DFT results

r2SCAN0 run on ordered Sc0.5Al0.5N in #115 finished: ΔH_mix relative to AlN (F-43m) and ScN (F-43m) = 121.8 meV/atom